First-principles data

Crystal, Space group, Case, Method, Remark, Result
PtAu5, #189, -3% strain applied along the [1-100] axis, SOGGA, -, N(E) within ~0.2 eV of E_F 0.338 states/eV per atom
Ni7Ga, I4/mmm, on the lattice of Fe7Ga, r2SCAN meta-GGA, -, N(E) within ~0.2 eV of E_F 1.031 states/eV per atom; near-E_F spin polarization -59.26 %; largest local spin magnetic moment μ_spin 0.753 μ_B
RbCuAlF6, #149, -, rev-vdW-DF2, "doubtful: the average over energy may be far from the value at the Fermi level itself, and can even change the other way", N(E) within ~0.2 eV of E_F 0.582 states/eV per atom
SnMoTe4, Cm, -, SCAN+rVV10, -, N(E) within ~0.2 eV of E_F 0.530 states/eV per atom